According to PBEsol+U, tetragonal As$_{2}$CuO$_{2}$Y$_{2}$Zn [P-4m2] has a density of states within about 0.2 eV of the Fermi level of 0.188 states/eV per atom.
According to HSE06, β″-Al$_{3}$Mg (in the MgGa$_{3}$ lattice) has a density of states within about 0.2 eV of the Fermi level of 0.282 states/eV per atom.
According to HISS, tetragonal Al$_{7}$MgY$_{2}$ [P-4m2] (remark: doubtful) has a density of states within about 0.2 eV of the Fermi level of 0.352 states/eV per atom.
According to vdW-DF-C09, LaAl3 [Pmmn] has a density of states within about 0.2 eV of the Fermi level of 0.353 states/eV per atom.
At the HSE06 level, YMn2Ga2C [P4/mmm] (-3% uniaxial strain along [100], other dimensions held) shows a density of states within about 0.2 eV of the Fermi level of 0.276 states/eV per atom, a spin polarisation near the Fermi level of 5.23 %, a largest spin moment on one atom of 3.225 μB, an energy relative to the unstrained cell of 9.556 meV/atom and a uniaxial stress, positive in tension of -7.186 GPa.
According to PBEsol, tetragonal Hf$_{2}$Pb [I4/mmm] has a density of states within about 0.2 eV of the Fermi level of 0.488 states/eV per atom and a mean Fermi velocity of 3.598 10⁵ m/s.
At the r²SCAN+D3(BJ) level, 3R-niobium diselenide [R3m] shows a density of states within about 0.2 eV of the Fermi level of 0.917 states/eV per atom and a mean Fermi velocity of 2.353 10⁵ m/s.
According to PBEsol+SOC, orthorhombic Ca$_{2}$GaSn [Amm2] has a density of states within about 0.2 eV of the Fermi level of 0.344 states/eV per atom and a mean Fermi velocity of 4.294 10⁵ m/s.
According to WC, rock-salt titanium carbide (+1.5% uniaxial deformation along [110]) has a density of states within about 0.2 eV of the Fermi level of 0.153 states/eV per atom and a mean Fermi velocity of 5.501 10⁵ m/s.
According to LDA, tetragonal Al$_{5}$Ni$_{4}$Ta [P4/mmm] has a density of states within about 0.2 eV of the Fermi level of 0.377 states/eV per atom.
At the HSE06 level, hexagonal Hf$_{2}$OSi [P6$_{3}$/mmc] shows a density of states within about 0.2 eV of the Fermi level of 0.251 states/eV per atom.
At the PBEsol level, Au2In3Sn [P-4m2] shows a density of states within about 0.2 eV of the Fermi level of 0.303 states/eV per atom, a Drude plasma energy (mean over directions) of 6.113 eV, a Drude plasma energy (in the basal plane) of 6.213 eV, a Drude plasma energy (along c) of 5.908 eV, a resistivity times mean free path, ρλ (mean over directions) of 13.79 10⁻¹⁶ Ω m² and a resistivity times mean free path, ρλ (in the basal plane) of 13.36 10⁻¹⁶ Ω m².